First-principles data

r²SCAN predicts that Si3P3H (Pnma, #62) has a net magnetic moment μ of 0.00 μB per atom. r²SCAN predicts that Ga2GeO5 (C2/m, #12) has a net magnetic moment μ of 0.00 μB per atom. HSE06+D3 gives HgIn2GaS3 (P-3m1) a net magnetic moment μ of 0.00 μB per atom. r²SCAN+rVV10 gives Ca2PtInGaAs3 (P-6m2) a net magnetic moment μ of 0.00 μB per atom. optB86b-vdW gives RbTlSnTeS2 (Pnma) a net magnetic moment μ of 0.00 μB per atom. r²SCAN gives K3Ba4Mn12Ga4As16 (P-3m1) a net magnetic moment μ of 0.00 μB per atom. GGA-PBEsol predicts that MgSi10C10 (R3m, #160) has a net magnetic moment μ of 0.00 μB per atom. r²SCAN gives fluorite-type PtAl2 (Fm-3m) a net magnetic moment μ of 0.00 μB per atom. r²SCAN predicts that Sc2TcCu (Pmma, #51) has a net magnetic moment μ of 0.00 μB per atom. r²SCAN predicts that Sc2NS (P63/mmc) has a net magnetic moment μ of 0.00 μB per atom. r²SCAN gives lutetium oxyhydride (LuHO) (P2_1/c, #14) a net magnetic moment μ of 0.00 μB per atom. r²SCAN predicts that Bi6UO12 (R-3, #148) has a net magnetic moment μ of 0.00 μB per atom. r²SCAN predicts that Sc15CO6N8 (Immm, #71) has a net magnetic moment μ of 0.00 μB per atom. r²SCAN predicts that Ti4VN3 (C2/m) has a net magnetic moment μ of 0.00 μB per atom. r²SCAN gives Sc8O (P-3m1, #164) (remark: the magnetic order is undecided) a net magnetic moment μ of 0.62 μB per atom. r²SCAN gives ScZrMoTc3 (R3m, #160) a net magnetic moment μ of 0.00 μB per atom. r²SCAN gives In4Ga3Al3O12N2 (P-6m2) a net magnetic moment μ of 0.00 μB per atom. r²SCAN predicts that La2ScCu3Sb4 (I-42d) has a net magnetic moment μ of 0.00 μB per atom. r²SCAN+U gives titanium sesquioxide (Ti2O3) (Immm, #71) a net magnetic moment μ of 0.00 μB per atom. r²SCAN gives V6Pd2Au7N3 (P-3m1, #164) (remark: the magnetic order is undecided) a net magnetic moment μ of 0.00 μB per atom. r²SCAN gives Ta2H3 (Pn-3m) a net magnetic moment μ of 0.00 μB per atom. HSE06 predicts that Cu3HgZn2GaSiTe8 (P-4, #81) has a net magnetic moment μ of 0.00 μB per atom. r²SCAN+rVV10 gives YGe3 (Cmcm, #63) a net magnetic moment μ of 0.00 μB per atom. r²SCAN gives ScZrPd6 (P4/mmm, #123) a net magnetic moment μ of 0.00 μB per atom.